DFT results

Task: estimate the r2SCAN+rVV10 result for Na2NiTe2 (space group Immm) (nonmagnetic calculation).
Answer: cell volume per atom 25.5 Å3/atom

Task: estimate the DFT (r2SCAN) result for ZrNb8 (space group I4/mmm).
Answer: cell volume per atom 18.6 Å3/atom